Computed values

[DFT (r2SCAN)] Sc2Pt5Zn in Pbam, (100) surface, 5.6 Å film: mean distance to the nearest neighbour = 2.586 Å, distance between the film's outermost nuclei = 4.795 Å, shortest distance between two atoms = 2.534 Å